{"formula": "MgSc5N6 (magnesium scandium nitride)", "sg": "C2/m", "xc": "r2SCAN meta-GGA", "energy of formation [eV/atom]": -1.9}
{"formula": "Y6AgIn intermetallic", "sg": "I4/mmm", "xc": "r2SCAN meta-GGA", "energy of formation [eV/atom]": -0.2}
{"formula": "HfNb3C4", "sg": "Pm-3m", "xc": "r2SCAN meta-GGA", "energy of formation [eV/atom]": -0.7}
{"formula": "BaSrCu4V4O16", "sg": "I-42d", "xc": "r2SCAN meta-GGA", "energy of formation [eV/atom]": -2.2}
{"formula": "Br2 Cl2 Pd1 Rb2", "sg": "Pmm2", "xc": "r2SCAN+rVV10", "energy of formation [eV/atom]": -1.5}
{"formula": "CoInSn2Te (cobalt indium tin telluride)", "sg": "P4/mmm", "xc": "r2SCAN+rVV10", "energy of formation [eV/atom]": -0.1}
{"formula": "CeRuSi (cerium ruthenium silicide)", "sg": "P4/nmm", "xc": "r2SCAN meta-GGA", "energy of formation [eV/atom]": -0.8}
{"formula": "BaSn2Bi3", "sg": "Pmmn", "xc": "r2SCAN+rVV10", "energy of formation [eV/atom]": -0.3}
{"formula": "Ba2Cu15Zn2 intermetallic", "sg": "R-3m", "xc": "r2SCAN meta-GGA", "energy of formation [eV/atom]": 0.0}
{"formula": "BaCa4Au4 intermetallic", "sg": "P4_2/n", "xc": "r2SCAN meta-GGA", "energy of formation [eV/atom]": -0.7}
{"formula": "LaCo2Zn9 intermetallic", "sg": "I4_1/amd", "xc": "r2SCAN meta-GGA", "energy of formation [eV/atom]": -0.2}
{"formula": "Cl1 H6 N2 Tl1", "sg": "C2/c", "xc": "r2SCAN+rVV10", "energy of formation [eV/atom]": -0.5}
{"formula": "B2 H2 Mn4 O18 Si4 Sn1", "sg": "P-1", "xc": "r2SCAN+U", "energy of formation [eV/atom]": -2.5}
{"formula": "NaBe2GaCl6 (sodium beryllium gallium chloride)", "sg": "C2/c", "xc": "r2SCAN meta-GGA", "energy of formation [eV/atom]": -1.5}
{"formula": "ScPd5Ga2 intermetallic", "sg": "I4/mmm", "xc": "r2SCAN meta-GGA", "energy of formation [eV/atom]": -0.8}
{"formula": "BaCaTa2O7 (barium calcium tantalum oxide)", "sg": "Immm", "xc": "r2SCAN meta-GGA", "energy of formation [eV/atom]": -3.3}
{"formula": "MgHf2Au6 intermetallic", "sg": "C2/m", "xc": "r2SCAN meta-GGA", "energy of formation [eV/atom]": -0.6}
{"formula": "Zn2In2F7 (zinc indium fluoride)", "sg": "C2/m", "xc": "r2SCAN meta-GGA", "energy of formation [eV/atom]": -2.3}
{"formula": "Ba2 F1 N1", "sg": "R3m", "xc": "r2SCAN meta-GGA", "energy of formation [eV/atom]": -1.9}
{"formula": "Ba1 Co1 O7 P2", "sg": "P2_1/c", "xc": "r2SCAN+U", "energy of formation [eV/atom]": -2.6}
{"formula": "K2PuF7", "sg": "C2/c", "xc": "r2SCAN+U", "energy of formation [eV/atom]": -3.3}
{"formula": "Au1 O8 Pt1 S2", "sg": "C2/m", "xc": "r2SCAN meta-GGA", "energy of formation [eV/atom]": -0.9}
{"formula": "Au1 Br1 Cl3 Ga1", "sg": "P1", "xc": "r2SCAN+rVV10", "energy of formation [eV/atom]": -0.9}
{"formula": "Ba2 S2 Se2 Ti1", "sg": "I4/mmm", "xc": "r2SCAN+rVV10", "energy of formation [eV/atom]": -2.1}
{"formula": "P1 Rh1 Te1", "sg": "P2_1/c", "xc": "r2SCAN meta-GGA", "energy of formation [eV/atom]": -0.6}
{"formula": "Hf4NiRu3", "sg": "Pmmm", "xc": "r2SCAN meta-GGA", "energy of formation [eV/atom]": -0.7}
{"formula": "Na3Tl3PdBr8 (sodium thallium palladium bromide)", "sg": "C2/m", "xc": "r2SCAN+rVV10", "energy of formation [eV/atom]": -1.1}
{"formula": "Mg14NiZn intermetallic", "sg": "P-6m2", "xc": "r2SCAN meta-GGA", "energy of formation [eV/atom]": 0.0}
{"formula": "Rh7Sn3B2 (rhodium tin boride)", "sg": "Cmmm", "xc": "r2SCAN meta-GGA", "energy of formation [eV/atom]": -0.4}
{"formula": "Sr2Ag4InSn3 intermetallic", "sg": "P-4m2", "xc": "r2SCAN meta-GGA", "energy of formation [eV/atom]": -0.4}
{"formula": "MgHfTi intermetallic", "sg": "P4/nmm", "xc": "r2SCAN meta-GGA", "energy of formation [eV/atom]": 0.0}
{"formula": "C2 Mn1 Nb4 S4", "sg": "P2/m", "xc": "r2SCAN meta-GGA", "energy of formation [eV/atom]": -1.1}